DFT results

r2SCAN+U gives monoclinic OsFeO4 [P2/c] a spin polarisation of the current along its most favourable direction of 0.0 %, a maximal altermagnetic spin-splitting energy of 0.00 eV and an average altermagnetic spin splitting of 0.000 eV. G0W0 from HSE06 gives SrZn2As2 [P-3m1] (start: HSE06) a minimum direct G0W0 band gap (HSE06 starting point) of 1.56 eV and an Eg^dir − Eg (HSE06+G0W0) of 0.00 eV.